Compound & Case & Theory & Remark & Distance from Si to Ge (the nearest Ge) [Å] & Stretching force constant between Si and Ge (the nearest Ge) [eV/Å²] & Distance from Si to Ge (the 2nd nearest Ge) [Å] & Stretching force constant between Si and Ge (the 2nd nearest Ge) [eV/Å²] & Distance from Si to Ge (the 3rd to 4th nearest Ge) [Å] & Stretching force constant between Si and Ge (the 3rd to 4th nearest Ge) [eV/Å²] \\
\hline
Ge-I & Si interstitial, neutral & HSE & from a small supercell, whose images affect the defect strongly & 2.38 & 7.9 & 2.51 & 4.5 & 2.56 & 3.9 \\